compound  symmetry  case  method  remark  result
tungsten disilicide  No. 139  C11b structure, uniaxial compression along [001], all other stress components relaxed  RPBE  -  true stress in compression at 0.8% strain 4.06 GPa; true stress in compression at 2% strain 10.7 GPa; true stress in compression at 4% strain 23.3 GPa; true stress in compression at 6% strain 37.9 GPa; true stress in compression at 8% strain 54.9 GPa; true stress in compression at 10% strain 74.3 GPa
molybdenum  No. 229  [111] compression with full transverse and shear relaxation  RPBE  past the first instability in r2SCAN  true stress in compression at 12% strain 54.6 GPa; true stress in compression at 14% strain 69.4 GPa; true stress in compression at 16% strain 85.3 GPa; true stress in compression at 18% strain 103.0 GPa; true stress in compression at 20% strain 125.4 GPa; true stress in compression at 22% strain 154.9 GPa